{"formula": "cesium manganese triiodide (CsMnI3)", "sg": "P6_3/mmc", "xc": "r2SCAN+U+rVV10", "current spin polarization P (maximized over direction) [%]": 0.0, "max. AM spin splitting [eV]": 0.00, "mean altermagnetic band splitting [eV]": 0.000, "stabilization energy of the best altermagnetic state over the best non-altermagnetic state [meV per magnetic atom]": -0.5}
{"formula": "tetragonal barium dioxide", "sg": "I4/mmm", "xc": "r2SCAN+rVV10", "ρ_calc [g/cc]": 5.74, "energy of cohesion [eV per atom]": 4.81, "experimental value": "density = 5.43 g/cm³ (tetragonal)"}
{"formula": "TlBiF6", "sg": "Fm-3m", "xc": "G0W0@r2SCAN (with r2SCAN's spin-orbit coupling added)", "theoretical min. direct gap (G0W0, incl. SOC) [eV]": 4.32, "theoretical G₀W₀+SOC gap difference Eg(direct) − Eg(fundamental) [eV]": 0.45}
{"formula": "TiNbSi", "sg": "P4/nmm", "xc": "r²SCAN", "ρ_calc [g/cc]": 5.93, "energy of cohesion [eV per atom]": 5.92, "DOS at the Fermi level [per eV per atom]": 0.499}
{"formula": "CoAsO4", "sg": "Imma", "case": "ISPIN = 1", "xc": "r2SCAN+U", "ρ_calc [g/cc]": 5.50}
{"formula": "LiMnCl3", "sg": "R-3", "xc": "r2SCAN+U", "maximum magnetic moment on an individual atom [μ_B]": 4.49, "magnetization [T]": 0.00, "E(lowest non-FM order) − E(FM) [meV per magnetic atom]": -1}
{"formula": "EuIr3B2", "sg": "P6/mmm", "xc": "r²SCAN", "bulk elastic modulus [GPa]": 245}
{"formula": "Ba2ZnUO6", "sg": "Fm-3m", "xc": "HSE", "theoretical lowest direct bandgap [eV]": 3.62}
{"formula": "Sr2BiFeO6", "sg": "C2/m", "xc": "r²SCAN", "cell volume per atom [Å3/atom]": 13}
{"formula": "LiLuPtIn", "sg": "F-43m", "case": "pair: In Lu", "xc": "PET-MAD, in a cluster expansion on structures that the potential relaxed and DFT didn't", "proportion of antisites at 1000 K predicted by a cluster expansion of machine learning interatomic potential energies [%]": 0.0, "E_ord (MLIP-CE) [meV atom⁻¹]": 110}
{"formula": "CsSbS2", "sg": "C2/c", "xc": "GGA-PBE", "net magnetic moment μ [μ_B/atom]": 0.0}
{"formula": "rocksalt scandium monobismuthide", "sg": "Fm-3m", "xc": "r2SCAN+rVV10", "cell volume per atom [Å3/atom]": 27}